1. amorphous InGaZnO4, O atom (bonded to 1 In and 3 Zn; 2.71 Å from the defect) at an O vacancy holding one H (charge +1; as H on metal; the missing O was bonded to 2 Ga and 1 Zn; nearest metals Zn at 2.2 Å, Ga at 2.2 Å, Ga at 2.4 Å, Zn at 2.8 Å and Ga at 3.2 Å): r2SCAN (remark: such values missed their lab check; a learned potential made the glass) ¹⁷O quadrupolar coupling constant C_Q -2.86 MHz, asymmetry parameter η of the electric field gradient tensor 0.62